crystal & space group & system & method & remark & result \\
\hline
alpha-PbO2-type MgH2 & - & uniaxial strain ε = +0.8% along [010] & r2SCAN+D4 & - & average electron effective mass 0.53 m_e \\
C12H8AgN5Se3 & C2, monoclinic & - & LDA & doubtful & average electron effective mass 0.59 m_e \\
Co8NiIr & P3m1, trigonal & - & GGA-PBEsol & - & volume 10.9 A^3/atom \\
C2H6Hg & P21/c, monoclinic & pressure: 0.5 GPa & DD-r2SCANH & - & computed Eg^dir 6.847 eV \\